Simulation summary

Se2Sr3Te (space group P-3m1) by r2SCAN+rVV10 shifted to the HSE06 gap -> static refractive index n(0) 2.24, clamped-ion dielectric permittivity ε(∞) 5.00, refractive index at 589 nm 2.37, Δn(λ → ∞) 0.003, birefringence Δn at 589 nm 0.000, lowest photon energy with direct absorption coefficient α_dir ≥ 1 μm⁻¹ 3.18 eV
Ca2O6SrTe (space group R-3) by DFT-r2SCAN -> CBM effective mass 0.52 m_e
Ba2NSbZn (space group P21/m) by r2SCAN+rVV10 -> V_zz at the Zn nucleus 13.4 ×10²¹ V/m², asymmetry parameter η of the Zn EFG tensor 0.78, Zn quadrupolar coupling magnitude 39.5 MHz, highest Zn NQR frequency 10.8 MHz, V_zz at the Sb nucleus 8.40 ×10²¹ V/m², asymmetry parameter η of the Sb EFG tensor 0.88
CsLiO4S (space group P21/c) by DFT-r2SCAN -> CBM effective mass 0.54 m_e
C7H5ClO3 (space group P21/c) by r2SCAN+rVV10 -> shortest H–O distance 0.99 Å, shortest C–H distance 1.08 Å, shortest C–O distance 1.25 Å, smallest carbon–carbon separation d_min 1.38 Å, shortest C–Cl distance 1.73 Å
CdCsF5Rb2 (space group Immm) by DFT-HSE06 -> calculated min. direct gap 6.51 eV, calculated electronic band gap E_g with SOC included 6.29 eV
GeSe3Ti (space group P-1) by r2SCAN+rVV10 -> CBM effective mass 2.50 m_e
Am5NaSe8 (space group I-4) by r2SCAN+rVV10 -> plasma frequency 0.88 eV, root-mean-square Fermi velocity 0.86 ×10⁵ m/s, bulk resistivity × electron mean free path 60.8 ×10⁻¹⁶ Ω m², min. plasma freq. 0.79 eV, largest intraband plasma frequency 0.93 eV, product of resistivity and electron mean free path along the most favourable axis 56.6 ×10⁻¹⁶ Ω m²